Computed values

- monoclinic Ga2O3, defect pair of lithium replacing gallium and an interstitial hydrogen atom, on the Ga site with 4 O neighbours at a mean 1.84 Å, net spin 1 μB at charge 0 and 0 μB at charge -1: DD-r2SCAN (remark: the host also self-traps holes; such barriers missed their lab check, and real ones can be far lower) Marcus capture barrier (hole capture at charge -1) 0.10 eV